{"compound": "aluminum nitride (AlN)", "system": "O_N-Li_Al complex, charge state -1", "method": "DFT (r2SCAN)", "remark": "such values missed their lab check, which had only other elements", "initial-state Al 2p core-level binding-energy shift relative to the perfect crystal, averaged over 3 atoms 2.4 Å from the defect center [eV]": 0.07, "initial-state Al 2p core-level binding-energy shift relative to the perfect crystal, averaged over 2 atoms 3.3 Å from the defect center [eV]": -0.79, "initial-state Al 2p core-level binding-energy shift relative to the perfect crystal, averaged over 2 atoms 3.7 Å from the defect center [eV]": -0.76, "initial-state Al 2p core-level binding-energy shift relative to the perfect crystal, averaged over 2 atoms 4.0 Å from the defect center [eV]": -0.80}